Computed values

compound; case; theory; remark; nuclear quadrupole coupling constant C_Q of ⁷¹Ga [MHz]; quadrupole asymmetry parameter η
amorphous InGaZnO4 (a-InGaZnO4); "Ga atom (bonded to 4 O; 3.86 Å from the defect) at interstitial H (charge -1; as H on metal; nearest metals Ga at 1.6 Å, Zn at 2.9 Å, Ga at 3.2 Å, In at 3.2 Å and Ga at 3.3 Å)"; r²SCAN; "such values missed their lab check; a learned potential made the glass; usually not the lowest form at this charge"; 27.9; 0.63